Simulation summary

## TiCu6Al6 (C2/m, no. 12), Va_Cu^0 center (site 1 of 2), calculated in a cell of 26 atoms
PBEsol results
DOS near EF (about ±0.4 eV): 0.354 states/eV per atom

## FrInO2 (I-42d)
HSE06 results
theoretical largest spacing between adjacent energy levels near the Fermi level: 3.096 eV
theoretical energy gap between occupied and unoccupied states: 3.096 eV

## RbMgIrCl6 (P312, no. 149), Rb_i^0 center, 27-atom supercell, referenced to the pure elements
r²SCAN+D3(BJ)-ATM results
E_form: -0.90 eV

## Rb2CdSn (Cmcm, no. 63), Rb_i^0 center, calculated in a cell of 32 atoms
HSE12 results
theoretical largest spacing between adjacent energy levels near the Fermi level: 0.370 eV
maximum spin magnetic moment on a single atom: 0.015 μ_B